Simulation summary

polar Pca2₁ ZrO2 with cation-site Y and anion-site F fractions of 3.12% and 1.56% respectively (zero external stress, one special quasi-random Zr31YO63F cell, domain-wall-free switching with interchange of the spacer and polar layers) was studied in HSE06 on r2SCAN+rVV10 geometries (remark: not checked against measurements), where its switching barrier equals 46.7 meV per formula unit. polar orthorhombic (Pca21) ZrO2 with Gd on 6.25% of the cation sites and compensating vacancies on 1.56% of the O sites ((001) film at +2% biaxial strain, one quasi-random Zr30Gd2O63 cell, uniform polarization reversal through the tetragonal structure) was studied in LDA (remark: not checked against measurements; the tetragonal structure is no minimum here, so the path may pass by others), where its switching barrier equals 29.0 meV per formula unit, its energy of the reversed state relative to the start, with the dopants left in place equals 12.7 meV per formula unit and its spontaneous polarization (half the charge switched along c) equals 45.5 μC/cm². polar orthorhombic (Pca21) ZrO2 with Y on 6.25% of the cation sites and F on 3.12% of the anion sites (stress-free, one quasi-random Zr30Y2O62F2 cell, lowest unconstrained path found for polarization reversal in 32 formula units) was studied in r2SCAN+rVV10 (remark: not checked against measurements; its saddle is one of uniform reversal), where its switching barrier equals 40.9 meV per formula unit. wurtzite AlN with 12.5% Zn and 12.5% Si on the cation sublattice (σ = 0, Al36Zn6Si6N48 SQS (one configuration), lowest path found for P reversal of 48 f.u., no constraint on the path) was studied in PBEsol (remark: not checked against measurements), where its switching barrier equals 81.2 meV per formula unit. Within r2SCAN, wurtzite AlN with Mg on 25% of the cation sites and Si on 25% of the cation sites (stress-free, one quasi-random Al24Mg12Si12N48 cell, lowest unconstrained path found for polarization reversal in 48 formula units) (remark: not checked against measurements) is found to have a switching barrier of 91.7 meV per formula unit. polar orthorhombic (Pca21) HfO2 with Ce on 6.25% of the cation sites ((111) film at -2% biaxial strain, one quasi-random Hf30Ce2O64 cell, uniform polarization reversal with the polar and spacer layers swapping roles) was studied in LDA (remark: not checked against measurements), where its switching barrier equals 48.7 meV per formula unit, its energy of the reversed state relative to the start, with the dopants left in place equals 0.0 meV per formula unit and its spontaneous polarization (half the charge switched along c) equals 56.7 μC/cm². Within HSE06 on r2SCAN+rVV10 geometries, polar orthorhombic (Pca21) Hf0.5Zr0.5O2 with Ga on 3.12% of the cation sites, Sc on 3.12% of the cation sites and compensating vacancies on 1.56% of the O sites (stress-free, one quasi-random Hf15Zr15GaScO63 cell, uniform polarization reversal with the polar and spacer layers swapping roles) (remark: not checked against measurements; the band's highest image may be no saddle; may be too low, as this method's own top may lie elsewhere; another path to the same state is lower) is found to have a switching barrier of 39.0 meV per formula unit. Within PBEsol, polar orthorhombic (Pca21) HfO2 with Al on 6.25% of the cation sites and compensating vacancies on 1.56% of the O sites ((001) film at +1% biaxial strain, one quasi-random Hf30Al2O63 cell, uniform polarization reversal with oxygen crossing the cation planes, through Pbcm) (remark: not checked against measurements) is found to have a switching barrier of 166.1 meV per formula unit, an energy of the reversed state relative to the start, with the dopants left in place of 12.0 meV per formula unit and a spontaneous polarization (half the charge switched along c) of 73.0 μC/cm². polar orthorhombic (Pca21) Hf0.5Zr0.5O2 with Mo on 12.5% of the cation sites and compensating vacancies on 6.25% of the cation sites (stress-free, one quasi-random Zr14Hf12Mo4O64 cell, uniform polarization reversal with oxygen crossing the cation planes, through Pbcm) was studied in r2SCAN+rVV10 (remark: not checked against measurements), where its switching barrier equals 166.6 meV per formula unit, its energy of the reversed state relative to the start, with the dopants left in place equals -5.3 meV per formula unit and its spontaneous polarization (half the charge switched along c) equals 83.4 μC/cm². polar o-ZrO2 with 3.12% of the cations replaced by Sr and 1.56% of the O sites left vacant as compensation (stress-free, single Zr31SrO63 special quasirandom structure, collective polarization reversal through the nonpolar tetragonal intermediate) was studied in HSE06 on r2SCAN+rVV10 geometries (remark: not checked against measurements), where its switching barrier equals 34.9 meV per formula unit. Within PBEsol, Sc-substituted wurtzite GaN (8.33% cation-site substitution) (ε = -2% (biaxial), (0001) film, Ga44Sc4N48 SQS supercell, collective wurtzite-to-wurtzite inversion via the layered-hexagonal geometry) (remark: not checked against measurements) is found to have a switching barrier of 591.1 meV per formula unit and an energy of the reversed state relative to the start, with the dopants left in place of -0.1 meV per formula unit. Within PBEsol, Pca2₁ ZrO2 with Sc on 6.25% and Ta on 6.25% of the cation sites (stress-free, single Zr28Sc2Ta2O64 special quasirandom structure, collective polarization reversal through the nonpolar tetragonal intermediate) (remark: not checked against measurements) is found to have a switching barrier of 45.2 meV per formula unit, an energy of the reversed state relative to the start, with the dopants left in place of -0.7 meV per formula unit and a spontaneous polarization (half the charge switched along c) of 54.7 μC/cm². Within r2SCAN+rVV10, wurtzite Al0.75Sc0.25N with Ge on 12.5% of the cation sites and compensating vacancies on 4.17% of the cation sites (stress-free, one quasi-random Al28Sc12Ge6N48 cell, uniform polarization reversal through the layered hexagonal structure) (remark: not checked against measurements) is found to have a switching barrier of 154.7 meV per formula unit, an energy of the reversed state relative to the start, with the dopants left in place of 8.9 meV per formula unit and a spontaneous polarization (half the charge switched along c) of 112.8 μC/cm². Within r2SCAN+rVV10, Pca2₁ ZrO2 with Lu on 12.5% and Ta on 12.5% of the cation sites (zero external stress, one special quasi-random Zr24Lu4Ta4O64 cell, domain-wall-free switching with interchange of the spacer and polar layers) (remark: not checked against measurements; another path to the same state is lower) is found to have a switching barrier of 83.4 meV per formula unit. In-substituted wurtzite Ga0.75Sc0.25N (4.17% cation-site substitution) (σ = 0, Ga34Sc12In2N48 SQS (one configuration), lowest path found for P reversal of 48 f.u., no constraint on the path) was studied in LDA (remark: not checked against measurements), where its switching barrier equals 91.0 meV per formula unit. polar o-Hf0.5Zr0.5O2 with 6.25% of the cations replaced by La and 1.56% of the O sites left vacant as compensation (zero external stress, one special quasi-random Hf15Zr15La2O63 cell, domain-wall-free switching with interchange of the spacer and polar layers) was studied in r2SCAN+rVV10 (remark: not checked against measurements), where its switching barrier equals 53.3 meV per formula unit, its energy of the reversed state relative to the start, with the dopants left in place equals 29.6 meV per formula unit and its spontaneous polarization (half the charge switched along c) equals 46.2 μC/cm².